Task: estimate the PBEsol result for Ba2SnSiS6 (C2, No. 5).
Answer: strong-absorption onset (α = 10 μm⁻¹) 2.786 eV, power reflection coefficient at 589 nm 23.11 %, optical constant n at 589 nm 2.851, Im(ñ) at 589 nm 0.030, optical constant n at 193 nm 2.219 and Im(ñ) at 193 nm 1.937

Task: estimate the r2SCAN result for a neutral He interstitial in Rb2Mg3GeP4 (C222) (30-atom cell, from the pure elements).
Answer: defect formation energy 0.46 eV

Task: estimate the HISS result for ilmenite-type ZnSiO3 (R-3).
Answer: theoretical widest band gap in the vicinity of the Fermi level 7.174 eV and theoretical occupied-unoccupied gap 7.174 eV

Q: What does r2SCAN give for Ba2CaIn2Sb4 (C2/m, No. 12)?
A: The density of states N(E) averaged over approximately EF ± 0.2 eV is 0.190 states/eV per atom.

Task: estimate the BEEF-vdW result for aluminum vanadate (C2/m, No. 12) (remark: doubtful: it includes the strain energy of another functional's geometry).
Answer: formation energy -2.64 eV atom⁻¹

Task: estimate the MS-PBEl result for tantalum diselenide (C2/m, No. 12).
Answer: density of states N(E) averaged over approximately EF ± 0.4 eV 0.494 states/eV per atom

Q: What does LDA give for a sheet of MoTlOCl4 (C2) (2 layers) (remark: doubtful)?
A: The cleavage energy Ecl is 0.30 J m⁻².

Q: What does PBEsol give for BeCu2SnS4 (C2, No. 5) (remark: doubtful: it relaxed to a cell whose proportions differ from the given one's by over 8%)?
A: The directionally averaged hole effective mass (harmonic mean) is 0.483 m0 and the median photon energy hν for optical transitions is 3.888 eV.

Q: What does HSE06 give for CaNiO3(100) (I4/mcm, No. 140) (thickness t = 7.6 Å)?
A: The density of states N(E) averaged over approximately EF ± 0.2 eV is 0.101 states/eV per atom, the spin polarisation near the Fermi level is 93.57 % and the largest local magnetic moment (spin contribution) is 0.999 Bohr magnetons.

Task: estimate the MS-B86bl result for Hg substituting for Cd (site 7 of 7) in Cd7Se5Te2 (R3m) (1 in 21) (remark: doubtful: it includes the strain energy of another functional's geometry).
Answer: substitutional energy 0.73 eV

Task: estimate the HSE06 result for a (110) film of Y2NiIn (about 7 Å thick (on the ordered crystal's own axes), with Al for the outermost In).
Answer: E_vac − EF 3.30 eV

Task: estimate the HSE06 result for CaInClBr2(100) (Cmcm, No. 63) (thickness t = 8.5 Å).
Answer: theoretical band gap 3.56 eV